DFT results

1. RbTaTe3 [No. 194]: r2SCAN+rVV10 electrons per atom (filled shells, Rb 4p) 6.0, band centre from the Fermi level (filled shells, Rb 4p) -11.70 eV, electrons per atom (filled shells, Ta 5d) 3.9, electrons per atom (filled shells, Te 5s) 1.8, band centre from the Fermi level (filled shells, Te 5s) -11.02 eV, electrons per atom (filled shells, Te 5p) 4.5
2. NaPbTaO5 [No. 15]: HSE calculated band gap 2.61 eV
3. Cs2PdI6 [No. 139]: r2SCAN+rVV10 electron mass (in the ab plane) 0.97 m_e, electron mass (along c) 0.073 m_e
4. Ta5Cr4Al [No. 123]: r²SCAN states at the Fermi level 0.52 per eV per atom
5. Rb2BaCaBr6 [P21/c]: r2SCAN+rVV10 volume 37.6 Å³ per atom
6. NpP2S6 [P42/m]: r2SCAN+rVV10 hole mass (in the ab plane) 2.8 m_e, hole mass (along c) 3.7 m_e
7. Tl2ThBr4Cl2 [No. 12]: r2SCAN+rVV10 hole mass (at 4° from the normal to the ab plane) 1.4 m_e, hole mass (along b) 1.5 m_e, hole mass (at 4° from a) 1.6 m_e
8. MnN [F-43m]: r²SCAN plasma frequency 4.22 eV, rms Fermi velocity 3.20 ×10⁵ m/s, resistivity times mean free path 9.80 ×10⁻¹⁶ Ω m²
9. SrCaZn2 [No. 26]: r²SCAN formation energy -0.22 eV per atom
10. Hf4GeSiC2 [No. 187]: r²SCAN formation energy -0.87 eV per atom
11. Cu6InAl6 [No. 71]: r²SCAN mean Bader basin volume (Cu) 16.5 Å³, mean Bader basin volume (In) 20.4 Å³, mean Bader basin volume (Al) 11.0 Å³
12. ScRhIr2B [P4/mmm]: r²SCAN colour CIELAB (L*) 76, colour CIELAB (a*) 2, colour CIELAB (b*) -4, colour CIELAB (C*) 5
13. BeB12C2 [No. 166]: r²SCAN elastic constant (C11) 570 GPa, elastic constant (C12) 119 GPa, elastic constant (C13) 44.1 GPa, elastic constant (C33) 519 GPa, elastic constant (C44) 121 GPa, elastic constant (C14) 5.5 GPa
14. CoRuGaAl [F-43m]: r²SCAN states at the Fermi level per eV per atom of its element (Co 3d) 0.38, states at the Fermi level per eV per atom of its element (Ru 4d) 0.36, states at the Fermi level per eV per atom of its element (Ga 4s) 0.008, states at the Fermi level per eV per atom of its element (Ga 4p) 0.12, states at the Fermi level per eV per atom of its element (Al 3p) 0.11
15. filled skutterudite SrFe4P12: r²SCAN formation energy -0.47 eV per atom
16. Ni14AlSi [No. 123]: r²SCAN states at the Fermi level per eV per atom of its element (Ni 3d) 1.22, states at the Fermi level per eV per atom of its element (Al 3p) 0.17, states at the Fermi level per eV per atom of its element (Si 3p) 0.24
17. Ag3SnTe4 [No. 121]: r2SCAN+rVV10 nearest neighbours (Ag–Te) 2.74 Å, nearest neighbours (Sn–Te) 2.78 Å
18. NiCu2Au [No. 119]: r²SCAN plasma frequency 6.01 eV, rms Fermi velocity 6.15 ×10⁵ m/s, resistivity times mean free path 8.65 ×10⁻¹⁶ Ω m², lowest plasma frequency 5.88 eV, highest plasma frequency 6.24 eV, resistivity times mean free path along best axis 7.64 ×10⁻¹⁶ Ω m²
19. CsKPtSe2 [No. 44]: r2SCAN+rVV10 electrons per atom (filled shells, Cs 5p) 6.0, band centre from the valence band top (filled shells, Cs 5p) -8.84 eV, electrons per atom (filled shells, K 3p) 6.0, band centre from the valence band top (filled shells, K 3p) -14.66 eV, electrons per atom (filled shells, Pt 5d) 8.8, band centre from the valence band top (filled shells, Pt 5d) -2.60 eV
20. ScCo2RuB [No. 123]: r²SCAN field gradient Vzz (Sc) 1.50 ×10²¹ V/m², field gradient's asymmetry (Sc) 0.00, quadrupole coupling size (Sc) 8.00 MHz, highest NQR line (Sc) 1.72 MHz, field gradient Vzz (Co) -5.07 ×10²¹ V/m², field gradient's asymmetry (Co) 0.49
21. RhPt2 [Immm]: r²SCAN volume 14.9 Å³ per atom
22. Cs2RbYF6 [No. 2]: r²SCAN electron density of states mass 0.49 m_e, effective density of conduction states at 300 K 8.6e+18 per cm³, distance to the next conduction band 1.18 eV, hole mass 14 m_e, hole density of states mass 13 m_e, effective density of valence states at 300 K 1.1e+21 per cm³
23. NiRh2Se4 [No. 12]: r²SCAN plasma frequency 1.33 eV, rms Fermi velocity 1.96 ×10⁵ m/s, resistivity times mean free path 59.5 ×10⁻¹⁶ Ω m², lowest plasma frequency 1.20 eV, highest plasma frequency 1.54 eV, resistivity times mean free path along best axis 46.6 ×10⁻¹⁶ Ω m²
24. Mg2MnVO6 [P1]: r2SCAN+U mean spins with what they induce (Mn) 4 μB